First-principles data

| Formula | Symmetry | System | Method | Remark | Result |
|---|---|---|---|---|---|
| tetragonal UNi2P2 | I4/mmm | under uniaxial strain of +1.5% in the [110] direction | r2SCAN | - | N(E) within ~0.2 eV of E_F 0.668 states/eV per atom; spin polarisation near the Fermi level 39.76 %; highest spin magnetic moment among all atomic sites 2.173 μ_B |
| monoclinic Cu2CdSnSeTe3 | Cm | under uniaxial strain of -2% in the [100] direction | MACE-MPA-0 (machine-learned potential) | - | strain energy E_s 1.607 meV atom⁻¹; stress along the uniaxial loading direction (positive for tension) -0.861 GPa |
| monoclinic BaSP2O8 | C2/m | - | r2SCAN | doubtful | directional harmonic mean hole mass ⟨1/m_h*⟩⁻¹ 2.401 m0 |
| tetragonal ordered InSb0.2As0.8 | I4/mmm | under 1 GPa pressure | PBEsol | - | N(E) within ~0.2 eV of E_F 0.540 states/eV per atom |